Simulation summary

A surface O atom (bonded to 4 La; 0.7 Å below the adsorbate-free surface's top heavy atom) beside intact adsorbed acetylacetone (enol) on pristine hexagonal La₂O₃(0001) (coverage 0.83 per nm²) was studied in r2SCAN ΔSCF on r2SCAN+rVV10 geometries (remark: its lab check passed, but had no case like this; the substrate's O line converged slowly; at best metastable, as a reacted form is lower; a little less sure, as it converged slowly), where its O 1s chemical shift referenced to the substrate's own O 1s line equals -0.11 eV and its final-state contribution to the O 1s core-level shift relative to the substrate peak equals 0.11 eV.
Within HSE06 ΔSCF on r2SCAN+rVV10 geometries, an O atom (bonded to C and Ti; one of 2 alike) of intact adsorbed Ti(OiPr)4 on bare β-Si₃N₄ (0001) surface (coverage 0.67 per nm²) (remark: not checked against measurements; the surface is metastable, as it has a lower form) is found to have a core-level O 1s binding-energy shift relative to O bonded to C and Ti in gaseous Ti(OiPr)4 of 0.71 eV.
Within PBEsol ΔSCF on r2SCAN+rVV10 geometries, an O atom (bonded to H and C, and to Zr of the surface; donating an H bond to O) of intact adsorbed BuOH on hydroxylated monoclinic ZrO₂(-111) surface (4.5 bridging OH/nm²) (coverage 0.75 per nm²) (remark: not checked against measurements; a bond of the surface opens) is found to have a core-level O 1s binding-energy shift (relative to O bonded to H and C in gaseous BuOH) of -1.53 eV.
Within PBEsol ΔSCF on HSE06 geometries, an O atom (bonded to 1 Ga at 1.80 Å, 1 In at 2.07 Å and 1 Zn at 2.16 Å; 4.2 Å from the defect's centre; 5.0 Å into the amorphous InGaZnO4 from the interface) at C on O's site with added H (charge +7; 2.8 Å into the amorphous InGaZnO4 from the interface) in a stack of amorphous Al2O3 on amorphous InGaZnO4 (remark: atoms' shifts narrowly missed their lab check; one small model of the interface; includes a wider rearrangement of the stack; an unsure alignment; atoms move off their sites) is found to have an O 1s core-level shift (CLS) referenced to the same atom in the defect-free cell of 0.93 eV, an O 1s initial-state shift referenced to the same atom without the defect of 0.99 eV and a final-state component of the O 1s CLS vs. the same atom in the defect-free cell of -0.06 eV.
Within LAK ΔSCF on r2SCAN geometries, an O atom (neighbours Ga at 1.85 Å (which has 4 O), In at 2.11 Å (6 O), In at 2.19 Å (4 O); 2.78 Å from the defect) at interstitial H (charge -1; as H on metal; nearest metals In at 1.8 Å, In at 1.9 Å, In at 3.1 Å, In at 3.3 Å and Ga at 3.4 Å) in amorphous In-Ga-Zn-O (In:Ga:Zn = 3:1:1) (remark: not checked against measurements; a learned potential made the glass; usually not the lowest form at this charge; without the cell's charged background, about 0.2 eV higher per unit of positive charge) is found to have an O 1s core-level binding energy shift relative to the O average in the defect-free film of -0.23 eV.
Within r2SCAN ΔSCF, an O atom (bonded to 2 Hf at 2.10 to 2.11 Å and 2 Mo at 2.12 to 2.18 Å; 2.6 Å from the defect's centre; 1.7 Å into the monoclinic HfO2(010) from the electrode's outer plane) at interstitial O (1.5 Å outside the electrode's outer plane) in a stack of sandwich of m-phase HfO₂(010) between molybdenum (110) slabs (oxygen content raised by 5.6 atoms per nm²) (remark: atoms' shifts narrowly missed their lab check; one small model of the interface; the shift's zero is unsure by a few tenths of an eV) is found to have an O 1s core-level binding-energy shift ΔEB from the mean peak position 3 to 5.5 Å from the metal in monoclinic HfO₂(010) with the defect absent of -0.48 eV.
An O atom (of a hydroxyl; neighbours Ga at 1.89 Å (which has 5 O), Ga at 1.94 Å (4 O); H at 0.984 Å; 0.98 Å from the defect) at an O vacancy holding two H (charge +2; as one H on metal and a hydroxyl; the missing O was bonded to 3 Ga; nearest metals Ga at 2.0 Å, Ga at 2.1 Å, Ga at 2.3 Å, Ga at 2.8 Å and Ga at 3.1 Å) in amorphous In-Ga oxide (In:Ga = 1:2) was studied in HSE06 ΔSCF on r2SCAN geometries (remark: a learned potential made the glass; without the cell's charged background, about 0.2 eV higher per unit of positive charge), where its O 1s core-level binding energy shift relative to the O average in the defect-free film equals 1.51 eV.
Within LAK ΔSCF on r2SCAN geometries, an O atom (neighbours In at 2.01 Å (which has 6 O), In at 2.10 Å (6 O), In at 2.11 Å (6 O)) in amorphous In-Ga-Zn oxide (In:Ga:Zn = 10:1:1) (defect-free, quenched sample 7) (remark: not checked against measurements; a learned potential made the glass) is found to have an O 1s core-level binding energy shift relative to the O average in the defect-free film of -0.85 eV.
The complex formed by a Zr-site vacancy and an interstitial H atom in zircon (ZrSiO₄) (charge -3, atom: O with 1 H at 0.98 Å, 1 Si at 1.64 Å and 1 Zr at 2.27 Å, 1.0 Å from the defect) was studied in PBEsol ΔSCF on r2SCAN geometries (remark: such values missed their lab check), where its O 1s core-level binding energy shift from the defect-free crystal equals 0.92 eV.
Within HSE06 ΔSCF, an O atom (bonded to 3 Al at 1.78 to 1.84 Å; 3.4 Å from the defect's centre; 4.6 Å into the amorphous Al2O3 from the other interface) at an O vacancy (charge +2; 5.2 Å into the amorphous Al2O3 from the interface) in a stack of amorphous ZrO2 on amorphous Al2O3 (remark: atoms' shifts narrowly missed their lab check; one small model of the interface; includes a wider rearrangement of the stack; includes this model's interface dipole) is found to have an O 1s core-electron binding energy shift (ΔCEBE), zeroed at the interior average of the amorphous ZrO₂ film without the defect of 2.07 eV.
Within LAK ΔSCF on r2SCAN geometries, an O atom (of a hydroxyl; neighbours Zn at 2.08 Å (which has 4 O), In at 2.25 Å (5 O), In at 2.39 Å (6 O); H at 1.002 Å; 1.0 Å from the defect) at interstitial H (charge -1; as a hydroxyl; nearest metals In at 2.6 Å, Zn at 2.6 Å, In at 2.6 Å, In at 2.9 Å and Zn at 2.9 Å) in In-Zn-O in the amorphous phase (In:Zn at. ratio 1:1) (remark: a learned potential made the glass; metals trap two of the electrons, and in HSE06 such forms are almost never as stable as charge +1; includes a lasting rearrangement of the glass; without the cell's charged background, about 0.2 eV higher per unit of positive charge) is found to have an O 1s core-level binding energy shift relative to the O average in the defect-free film of 1.24 eV.
An O atom (bonded to 2 Zn at 2.06 to 2.20 Å, 1 In at 2.14 Å and 1 Hf at 2.16 Å; 3.1 Å from the defect's centre; 1.0 Å into the amorphous InGaZn4O7 from the interface) at an O vacancy (charge +2; 0.6 Å into the amorphous InGaZn4O7 from the interface) in a stack of a-HfO₂-coated a-InGaZn₄O₇ was studied in PBEsol ΔSCF on HSE06 geometries (remark: atoms' shifts narrowly missed their lab check; one small model of the interface; includes a wider rearrangement of the stack), where its O 1s core-electron binding energy shift (ΔCEBE), zeroed at the interior average of the amorphous InGaZn₄O₇ film without the defect equals -0.44 eV, its initial-state contribution to the O 1s core-level shift relative to the mean line position inside defect-free amorphous InGaZn₄O₇ equals -0.40 eV and its O 1s binding energy shift arising from final-state effects, relative to the average line inside the amorphous InGaZn₄O₇ in the absence of the defect equals -0.04 eV.
Within r2SCAN ΔSCF on HSE06 geometries, an O atom (bonded to 3 Al at 1.78 to 1.85 Å; 5.7 Å from the defect's centre; 2.4 Å into the amorphous Al2O3 from the interface) at interstitial O (charge -2; 0.3 Å into the amorphous Al2O3 from the interface) in a stack of a-Al₂O₃-coated a-InGaZn₄O₇ (remark: atoms' shifts narrowly missed their lab check; one small model of the interface; includes a wider rearrangement of the stack; atoms move off their sites) is found to have an O 1s core-electron binding energy shift (ΔCEBE), zeroed at the interior average of the amorphous Al₂O₃ film without the defect of -0.71 eV.
An O atom (neighbours Ga at 1.92 Å (which has 5 O), In at 2.11 Å (5 O), In at 2.23 Å (6 O), In at 2.40 Å (4 O); 2.73 Å from the defect) at an O vacancy (charge 0; the missing O was bonded to 2 In and 1 Ga; nearest metals Ga at 1.6 Å, In at 2.0 Å, In at 2.3 Å, In at 3.6 Å and In at 3.7 Å) in In-Ga-O in the amorphous phase (In:Ga at. ratio 1:1) was studied in HSE06 ΔSCF on r2SCAN geometries (remark: not checked against measurements; a learned potential made the glass), where its O 1s core-level binding energy shift relative to the O average in the defect-free film equals 0.43 eV.
Within HSE06 ΔSCF, an O atom (bonded to 1 H at 0.97 Å and 3 Al at 1.97 to 2.02 Å; bonded to the added H; 0.9 Å into the amorphous Al2O3 from the interface) at interstitial H (charge +1; 0.5 Å into the amorphous Al2O3 from the interface) in a stack of amorphous-Al₂O₃/β-Ga₂O₃(-201) stack (remark: atoms' shifts narrowly missed their lab check; one small model of the interface; the glass has partly ordered; includes this model's interface dipole) is found to have a ΔBE of the O 1s level relative to the mean β-Ga₂O₃ line without the defect of 2.58 eV.
Within HSE06 ΔSCF on r2SCAN geometries, an O atom (neighbours Zn at 1.95 Å (which has 4 O), Zn at 2.01 Å (4 O), Zn at 2.02 Å (4 O), In at 2.28 Å (6 O)) in In-Zn-O in the amorphous phase (In:Zn at. ratio 1:3) (defect-free, quenched sample 5) (remark: not checked against measurements; a learned potential made the glass) is found to have an O 1s core-level binding energy shift relative to the O average in the defect-free film of -0.24 eV.
Within HSE06 ΔSCF on r2SCAN+rVV10 geometries, an O atom (in C12H10Co2O6; bonded to C; 2.8 Å above the adsorbate-free surface's top heavy atom) of reacted dicobalt hexacarbonyl tert-butylacetylene (rearranged) on clean AlN(10-10) surface (coverage 0.59 per nm²) (remark: not checked against measurements; other products may be lower; less sure, as electrons probably drifted into a level that the hole pulls down) is found to have a core-level O 1s binding-energy shift (relative to O bonded to C in gaseous CCTBA) of -1.09 eV.
Within PBEsol ΔSCF on r2SCAN geometries, an O atom (bonded to 1 Hf at 2.06 Å and 3 W at 2.08 to 2.19 Å; 2.9 Å from the defect's centre; 1.3 Å outside the electrode's outer plane) at C on O's site (1.5 Å outside the electrode's outer plane) in a stack of sandwich of m-phase HfO₂(010) between tungsten (110) slabs (oxygen content raised by 5.6 atoms per nm²) (remark: atoms' shifts narrowly missed their lab check; one small model of the interface) is found to have an O 1s core-level shift (CLS) referenced to the same atom in the defect-free cell of 0.10 eV, an O 1s initial-state shift referenced to the same atom without the defect of 0.18 eV and a final-state component of the O 1s CLS vs. the same atom in the defect-free cell of -0.08 eV.
Within HSE06 ΔSCF on r2SCAN geometries, an O atom (neighbours Ga at 1.82 Å (which has 4 O), Ga at 1.86 Å (4 O), In at 2.23 Å (6 O); 2.54 Å from the defect) at an O vacancy with one H 2.3 Å away (charge +1; as H on metal; the missing O was bonded to 1 In, 1 Ga and 2 Zn; the metals nearest to the vacant site are Ga at 2.0 Å, Zn at 2.2 Å, Zn at 2.4 Å, In at 3.0 Å and Ga at 3.1 Å) in a-InGaZnO₄ (remark: not checked against measurements; a learned potential made the glass; without the cell's charged background, about 0.2 eV higher per unit of positive charge) is found to have an O 1s core-level binding energy shift relative to the O average in the defect-free film of 0.54 eV.
An O atom (of a hydroxyl; neighbours Zn at 1.91 Å (which has 4 O), In at 2.29 Å (6 O); H at 0.974 Å; 0.97 Å from the defect) at an O vacancy holding two H (charge +2; as one H on metal and a hydroxyl; the missing O was bonded to 4 In; nearest metals In at 2.1 Å, In at 2.3 Å, In at 2.3 Å, In at 2.7 Å and Zn at 3.7 Å) in In-Zn-O in the amorphous phase (In:Zn at. ratio 2:1) was studied in LAK ΔSCF on r2SCAN geometries (remark: a learned potential made the glass; without the cell's charged background, about 0.2 eV higher per unit of positive charge), where its O 1s core-level binding energy shift relative to the O average in the defect-free film equals 1.50 eV.
An O atom (in O2; bonded to O; accepting an H bond from N) of reacted O3 (split into O2 (on Si) and H2NO (with NH2 from the slab, with no bond to the surface)) on amorphous Si2N2O with 1.7 NH2, 3.4 OH and 3.4 NH per nm² (coverage 0.85 per nm²) was studied in PBEsol ΔSCF on r2SCAN+rVV10 geometries (remark: not checked against measurements; one small patch, and a learned potential made the glass; the surface is metastable, as it has a lower form; other products may be lower; less sure, as electrons probably drifted into a level that the hole pulls down), where its O 1s binding energy shift referenced to O bonded to 2 O in the free O₃ molecule equals -10.10 eV.
An O atom (bonded to 3 Hf at 1.98 to 2.13 Å; 3.4 Å from the defect's centre; 4.3 Å into the monoclinic HfO2(001) from the electrode's outer plane) at Nb on Hf's site (2.2 Å into the monoclinic HfO2(001) from the electrode's outer plane) in a stack of monoclinic HfO₂(001) sandwiched between Ti₃AlC(001) electrodes was studied in PBEsol ΔSCF on r2SCAN geometries (remark: atoms' shifts narrowly missed their lab check; one small model of the interface; the stack's own moments are left out; the shift's zero is unsure by a few tenths of an eV), where its O 1s core-level binding-energy shift ΔEB from the mean peak position 3 to 5.5 Å from the metal in monoclinic HfO₂(001) with the defect absent equals -0.58 eV, its initial-state contribution to the O 1s core-level shift relative to the average line 3 to 5.5 Å from the metal in defect-free monoclinic HfO₂(001) equals -0.63 eV and its final-state contribution to the O 1s core-level shift relative to the average line 3 to 5.5 Å from the metal in defect-free monoclinic HfO₂(001) equals 0.05 eV.
Within HSE06 ΔSCF on r2SCAN geometries, the complex formed by a Mg-on-Hf substitution and an Y-on-Hf substitution in monoclinic hafnium dioxide in P2₁/c (charge -1, atom: O with 1 O at 1.50 Å, 1 Mg at 2.08 Å, 1 Hf at 2.21 Å and 1 Y at 2.85 Å, 2.1 Å from the defect) (remark: such values missed their lab check) is found to have an O 1s XPS chemical shift vs. the equivalent site in the defect-free crystal of 2.17 eV and a ΔEB(O 1s) relative to the perfect-crystal O site average of 1.91 eV.
Within PBEsol ΔSCF on r2SCAN+rVV10 geometries, an O atom (in C8H21HfN2O2; bonded to C and Hf) of the adsorbed product of the step O-Hf(NEtMe)3* + glycol → O-Hf(NEtMe)2(OCH2CH2OH)* + HNEtMe (earlier: Hf(NEtMe)4 binds at O-H and loses NEtMe as HNEtMe) on α-cristobalite SiO₂(101) surface with 4.9 single silanol groups per nm² (coverage 0.61 per nm²) (remark: not checked against measurements; the product may have lower forms) is found to have a core-level O 1s binding-energy shift (relative to O bonded to H and C in gaseous glycol, a mean over 2 such atoms) of -1.90 eV.
Within r2SCAN ΔSCF on HSE06 geometries, an O atom (bonded to 2 Si at 1.61 to 1.62 Å with an angle of 132°; 4.5 Å from the defect's centre; 0.5 Å into the amorphous SiO2 from the interface) at In on Si's site with added H (charge 0; 3.2 Å into the Si from the interface) in a stack of SiO₂/Si(001) interface (remark: atoms' shifts narrowly missed their lab check; one small model of the interface) is found to have an O 1s core-level shift (CLS) referenced to the same atom in the defect-free cell of 0.16 eV.
An O atom (bonded to 3 Hf at 2.04 to 2.12 Å; 1.3 Å from the defect's centre; 5.4 Å into the amorphous HfO2 from the interface) at an O vacancy (charge +2; 5.5 Å into the amorphous HfO2 from the interface) in a stack of a-HfO₂-coated a-In₃GaZn₂O₈ was studied in PBEsol ΔSCF on HSE06 geometries (remark: atoms' shifts narrowly missed their lab check; one small model of the interface; includes a wider rearrangement of the stack; atoms move off their sites), where its O 1s core-level shift (CLS) referenced to the same atom in the defect-free cell equals 0.99 eV, its O 1s initial-state shift referenced to the same atom without the defect equals 0.89 eV and its final-state component of the O 1s CLS vs. the same atom in the defect-free cell equals 0.10 eV.
An O atom (bonded to H and C, and to Ga of the surface) of intact adsorbed MeOH on bare GaN(10-10) (coverage 1.01 per nm²) was studied in r2SCAN ΔSCF on r2SCAN+rVV10 geometries (remark: not checked against measurements; at best metastable, as a reacted form is lower), where its O 1s core-level shift (CLS) with respect to O bonded to H and C in gas-phase MeOH equals 0.38 eV, its initial-state part of the O 1s shift (relative to O bonded to H and C in gaseous MeOH) equals 2.67 eV and its final-state (screening) part of the O 1s shift (relative to O bonded to H and C in gaseous MeOH) equals -2.29 eV.
An O atom (in Cl2MoO; bonded to Mo, and to Si and Co of the surface) of reacted MoOCl4 (split into Cl2MoO (on Co and Si), Cl (on Si) and Cl (on Co and Si)) on pristine CoSi₂(111) terminated by a complete Si–Co–Si triple layer (coverage 0.91 per nm²) was studied in PBEsol ΔSCF on r2SCAN+rVV10 geometries (remark: not checked against measurements; other products may be lower), where its O 1s binding energy shift relative to O bonded to Mo in gas-phase MoOCl₄ (work function of the adsorbate-free surface added) equals -3.16 eV.
An O atom (neighbours In at 2.14 Å (which has 5 O), In at 2.20 Å (5 O), In at 2.25 Å (4 O), In at 2.40 Å (6 O); 2.35 Å from the defect) at an O vacancy holding one H (charge -1; as H on metal; the missing O was bonded to 2 In and 1 Ga; nearest metals Ga at 1.5 Å, In at 2.0 Å, In at 2.6 Å, In at 3.2 Å and Ga at 3.2 Å) in amorphous In-Ga oxide (In:Ga = 2:1) was studied in r2SCAN ΔSCF (remark: not checked against measurements; a learned potential made the glass; it may ionize in a larger cell; metals trap two of the electrons, and in HSE06 such forms are almost never as stable as charge +1; without the cell's charged background, about 0.2 eV higher per unit of positive charge), where its O 1s core-level binding energy shift relative to the O average in the defect-free film equals 0.05 eV.
Within r2SCAN ΔSCF on HSE06 geometries, an O atom (bonded to 2 Si at 1.61 to 1.62 Å with an angle of 122°; 3.4 Å from the defect's centre; 1.7 Å into the amorphous SiO2 from the interface) at interstitial H (charge -1; 3.8 Å into the amorphous SiO2 from the interface) in a stack of amorphous Al2O3 on amorphous SiO2 (remark: atoms' shifts narrowly missed their lab check; one small model of the interface; atoms move off their sites; not converged with the cell's size) is found to have an O 1s core-level shift (CLS) referenced to the same atom in the defect-free cell of -0.64 eV.
Within r2SCAN ΔSCF on HSE06 geometries, an O atom (bonded to 2 Hf at 1.90 to 1.94 Å with an angle of 137°; 2.7 Å from the defect's centre; 0.9 Å into the monoclinic HfO2 from the interface) at an O vacancy (charge 0; 3.5 Å into the monoclinic HfO2 from the interface) in a stack of m-HfO₂(001) on a-SiO₂ (remark: atoms' shifts narrowly missed their lab check; one small model of the interface) is found to have an O 1s core-level shift (CLS) referenced to the same atom in the defect-free cell of -0.05 eV.
Within HSE06 ΔSCF on r2SCAN geometries, an O atom (neighbours Ga at 1.84 Å (which has 5 O), Ga at 1.87 Å (4 O), Ga at 1.97 Å (6 O)) in In-Ga-O in the amorphous phase (In:Ga at. ratio 1:5) (defect-free, quenched sample 8) (remark: not checked against measurements; a learned potential made the glass) is found to have an O 1s core-level binding energy shift relative to the O average in the defect-free film of -0.10 eV.